Simulation summary

## Ga2PSe in P3m1
DD-RSH-CAM with spin-orbit coupling results
computed DD-RSH-CAM minimum direct gap minus fundamental gap: 0.00 eV

## orthorhombic Sr2ScGaO5
DD-RSH-CAM with spin-orbit coupling results
computed DD-RSH-CAM minimum direct gap minus fundamental gap: 0.00 eV

## SrCaTa3NbSi8O28 in P1
DD-RSH-CAM with spin-orbit coupling results
computed DD-RSH-CAM minimum direct gap minus fundamental gap: 0.00 eV

## Mg1 O2 Sr1 in Pnma
DD-RSH-CAM with spin-orbit coupling results
computed DD-RSH-CAM minimum direct gap minus fundamental gap: 0.00 eV

## O3 Rh1 Sc1 in R-3
DD-RSH-CAM with spin-orbit coupling results
computed DD-RSH-CAM minimum direct gap minus fundamental gap: 0.19 eV

## Ge1 In1 P1 Si1 in Pmn2_1
DD-RSH-CAM with spin-orbit coupling results
computed DD-RSH-CAM minimum direct gap minus fundamental gap: 0.00 eV

## Al1 Cu2 Ga1 Se4 in I-42m
DD-RSH-CAM with spin-orbit coupling results
computed DD-RSH-CAM minimum direct gap minus fundamental gap: 0.00 eV

## α-LiAlO2 in R-3m
DD-RSH-CAM results
computed DD-RSH-CAM minimum direct gap minus fundamental gap: 0.08 eV

## Cs1 O3 Ta1 in P4mm
DD-RSH-CAM with spin-orbit coupling results
computed DD-RSH-CAM minimum direct gap minus fundamental gap: 0.14 eV

## As2 Sr1 Th1 in R-3m
DD-RSH-CAM with spin-orbit coupling results
computed DD-RSH-CAM minimum direct gap minus fundamental gap: 0.41 eV

## Ga2 Ge1 N4 Zn1 in I-4
DD-RSH-CAM with spin-orbit coupling results
computed DD-RSH-CAM minimum direct gap minus fundamental gap: 0.00 eV

## Tl2AgAl3Si3O12 in Cc
DD-RSH-CAM with spin-orbit coupling results
computed DD-RSH-CAM minimum direct gap minus fundamental gap: 0.00 eV

## CsLaIn4I8 in P1
DD-RSH-CAM with spin-orbit coupling results
computed DD-RSH-CAM minimum direct gap minus fundamental gap: 0.09 eV

## SrMg2P2 in P-3m1
DD-RSH-CAM with spin-orbit coupling results
computed DD-RSH-CAM minimum direct gap minus fundamental gap: 0.86 eV

## Al8 Be1 O16 Zn3 in P6_3mc
DD-RSH-CAM with spin-orbit coupling results
computed DD-RSH-CAM minimum direct gap minus fundamental gap: 0.00 eV

## ordered BeSe0.2S0.8 in I-4m2
DD-RSH-CAM with spin-orbit coupling results
computed DD-RSH-CAM minimum direct gap minus fundamental gap: 0.15 eV

## Ca1 Cu1 Li1 S4 Si1 in P3_1
DD-RSH-CAM with spin-orbit coupling results
computed DD-RSH-CAM minimum direct gap minus fundamental gap: 0.09 eV

## Ag1 Al1 Be2 Te4 in I-4
DD-RSH-CAM with spin-orbit coupling results
computed DD-RSH-CAM minimum direct gap minus fundamental gap: 0.03 eV

## anorpiment (As2S3) in P-1
DD-RSH-CAM with spin-orbit coupling results
computed DD-RSH-CAM minimum direct gap minus fundamental gap: 0.29 eV

## HgBe5I12 in P1
DD-RSH-CAM with spin-orbit coupling results
computed DD-RSH-CAM minimum direct gap minus fundamental gap: 0.00 eV

## Cs2 O3 Sn1 in C2/m
DD-RSH-CAM with spin-orbit coupling results
computed DD-RSH-CAM minimum direct gap minus fundamental gap: 0.00 eV

## Li4ZnAlAs3 in Cm
DD-RSH-CAM with spin-orbit coupling results
computed DD-RSH-CAM minimum direct gap minus fundamental gap: 0.19 eV

## As3 Li3 Mg2 Zn1 in Imm2
DD-RSH-CAM with spin-orbit coupling results
computed DD-RSH-CAM minimum direct gap minus fundamental gap: 0.34 eV

## Cd5 I4 P2 in C222
DD-RSH-CAM with spin-orbit coupling results
computed DD-RSH-CAM minimum direct gap minus fundamental gap: 0.00 eV